TaO2F in P42/mmc, at 3 GPa by HSE06@PBE => computed bandgap 3.92 eV; vs experimental value: TaO2F (Pm-3m) at ambient pressure: optical gap 4.1 eV (powder, diffuse reflectance)